1. Be2Mg2Se3Te [R3m]: N12 (remark: without LO-TO splitting) ω_max(Γ) 554 cm-1
2. CsCuC2 [P42/mmc]: r²SCAN+SOC calculated lowest direct band-gap energy E_dir 1.800 eV